Simulation summary

Formula	System	Functional	S height above the topmost atoms of the clean surface [Å]	off-site relaxation distance of sulfur [Å]	S–Si NN distance [Å]	Bader charge on S [e]	Maximum host-atom displacement [Å]
S in place of one Mo atom 1.2 Å below the Si-terminated hexagonal MoSi2(10-11) surface	S relaxes off the site	rev-vdW-DF2	0.78	2.19	2.18	-1.15	0.92